Compound  Symmetry  Theory  Computed lowest direct energy gap at the G0W0 level including spin–orbit interaction [eV]  Computed difference between the direct and fundamental band gaps (G0W0+SOC) [eV]
alpha-PdCl2  Pnnm  G₀W₀@r2SCAN (with r2SCAN's spin-orbit coupling added)  2.97  0.43
2H-AuAlO2  P63/mmc  G₀W₀@r2SCAN (with r2SCAN's spin-orbit coupling added)  2.53  0.70
TlIO3  R3m  G₀W₀@r2SCAN (with r2SCAN's spin-orbit coupling added)  4.15  0.00
NaBS2O8  #82  G₀W₀@r2SCAN (without spin-orbit coupling, for such light atoms)  10.38  0.19
Lu3Au3Sb4  #220  G₀W₀@r2SCAN (with r2SCAN's spin-orbit coupling added)  1.06  0.12
elpasolite Cs2KBiF6  -  G₀W₀@r2SCAN (with r2SCAN's spin-orbit coupling added)  7.27  0.00
TlAtF6  Cmme  G₀W₀@r2SCAN (with r2SCAN's spin-orbit coupling added)  4.74  0.05
Zn5TeSe4  #119  G₀W₀@r2SCAN (with r2SCAN's spin-orbit coupling added)  2.15  0.00
CsAuF4  I4/mcm  G₀W₀@r2SCAN (with r2SCAN's spin-orbit coupling added)  7.00  0.00
MoSBr  #216  G₀W₀@r2SCAN (with r2SCAN's spin-orbit coupling added)  1.69  0.01
Ra2MgTeO6  #166  G₀W₀@r2SCAN (with r2SCAN's spin-orbit coupling added)  5.31  0.00
cesium periodate  #141  G₀W₀@r2SCAN (with r2SCAN's spin-orbit coupling added)  6.75  0.03